{"compound": "WCoSr2O6", "space_group": "C2/m, monoclinic", "method": "r²SCAN+U", "enthalpy of formation [eV atom⁻¹]": -2.63}